When Ta₃V₂WSi [#35] is calculated with r²SCAN, the net magnetic moment is 0.00 μB/atom.
When ZnCo₂MnO₄ [#6] is calculated with r2SCAN+U+rVV10, the gain of a spin spiral over the lowest collinear order is 2.9 meV per magnetic atom, the twist of the spin spiral is 270 ° per nm, the period of the spin spiral is 13 Å and the angle from collinear of the spiral's nearest spins that turn is 88 °.
We ran r²SCAN on ThB2C [R-3m] and found that its density is 8.89 g/cm³, its cohesive energy is 7.08 eV/atom and its states at Fermi level is 0.169 per eV per atom.
When Th₇Sb₄Te₈ [#6] is calculated with r2SCAN+rVV10, the volume is 31.2 Å³/atom.